Computed values

According to r2SCAN+U, triclinic AgCrF6 (space group P-1, #2) has a calculated minimum direct band gap of 0.73 eV.
At the r2SCAN level, MnAl3 (space group P63/mmc) shows a crystal density of 3.67 g cm⁻³, a signed distance to the hull of all other phases (positive above) of 136 meV/atom, a cohesive energy of the solid of 3.59 eV atom⁻¹ and a density of states at the Fermi level of 0.32 per eV per atom. Measurements on MnAl3 (phase not stated) find a density of 3.896 g/cm³ (X-ray).